{"formula": "Nb2WMo3S6Se6", "sg": "P-62m", "xc": "rev-vdW-DF2", "cell volume per atom [A^3/atom]": 19.5}
{"formula": "ZrSnTe", "sg": "No. 129", "case": "Hf dopant on a Zr site, 1 of 8 replaced", "xc": "DFT (PBE)", "substitution energy E_sub [eV]": 0.49}
{"formula": "arsenic triiodide", "sg": "No. 162", "case": "isolated sheet, N = 4 layers", "xc": "DFT-LDA", "EA [eV]": 4.39}
{"formula": "(112̄0) gallium(III) sulfide surface", "sg": "No. 148", "case": "9.3 Å thick", "xc": "r2SCAN meta-GGA", "remark": "doubtful: the cells may differ in a second way, such as a distortion that only some of them made, so their differences needn't come from the stated change", "EA [eV]": 5.14}
{"formula": "Sr₂Pd₃AuGe₄", "sg": "No. 21", "xc": "vdW-DF-cx", "remark": "doubtful: it includes the strain energy of another functional's geometry", "mixing energy relative to SrPd₂Ge₂ and SrAu₂Ge₂ in the I4/mmm structure [meV per atom]": -2.160}
{"formula": "(001) B20 manganese monosilicide surface", "case": "4.5 Å thick", "xc": "DFT (PBEsol)", "mean density of states in a window of roughly ±0.2 eV centred on EF [states/eV per atom]": 0.643, "spin polarization near the Fermi level [%]": -25.86, "maximum local spin moment [μ_B]": 2.740}
{"formula": "(100) PtCuAl₄ surface", "sg": "No. 97", "case": "6.0 Å thick", "xc": "DFT-LDA", "average nearest-neighbor distance ⟨dNN⟩ [angstrom]": 2.474, "geometric slab thickness excluding atomic radii [angstrom]": 4.853, "minimum interatomic distance [angstrom]": 2.463}
{"formula": "Ba₂SrCaTi₄O₁₂", "sg": "No. 44", "xc": "DFT (PBE)", "remark": "doubtful: it includes the strain energy of another functional's geometry", "mixing energy relative to BaSrTi₂O₆ and BaCaTi₂O₆ in the Cm structure [meV per atom]": 0.693}
{"formula": "NiFe", "sg": "R-3m", "case": "neutral Fe vacancy, 32-atom cell, Fe-rich", "xc": "PET-OMat-S (machine-learned potential)", "E_f [eV]": 1.56}
{"formula": "andalusite (Al₂SiO₅)", "case": "neutral O-site vacancy (site 1 of 4), supercell of 32 atoms", "xc": "DFT (PBE)", "average outward displacement of the defect's nearest neighbors [angstrom]": -0.137, "maximum host-atom displacement [angstrom]": 0.275}
{"formula": "Sc₂Ge₂S₅", "sg": "No. 164", "xc": "rSCAN", "calculated width of the largest electronic gap close to EF [eV]": 1.130, "calculated ε(lowest unoccupied) − ε(highest occupied) [eV]": 1.130}
{"formula": "Li₄H₈O₄I₂BrCl", "sg": "No. 6", "xc": "DFT (PBEsol)", "density [g/cc]": 2.929, "average nearest-neighbor distance ⟨dNN⟩ [angstrom]": 1.482, "unit cell dimension a [angstrom]": 5.763, "lattice parameter b [angstrom]": 7.880, "c [angstrom]": 5.861, "conventional unit-cell parameter β [degrees]": 92.42}
{"formula": "HfTiO4", "sg": "P21", "case": "(100) surface, 4.9 Å film", "xc": "AM05", "remark": "doubtful: it includes the strain energy of another functional's geometry", "surface energy σ [J m-2]": 1.23}
{"formula": "GeSi₅N₈", "sg": "No. 6", "xc": "HSE06@PBE", "calculated width of the largest electronic gap close to EF [eV]": 5.602, "calculated ε(lowest unoccupied) − ε(highest occupied) [eV]": 5.602}
{"formula": "Li₉P₂N", "sg": "No. 166", "xc": "DFT (PBEsol)", "heat of formation [eV/atom]": -0.49}
{"formula": "AgCuAl", "sg": "No. 44", "xc": "r2SCAN meta-GGA", "mean density of states in a window of roughly ±0.4 eV centred on EF [states/eV per atom]": 0.222}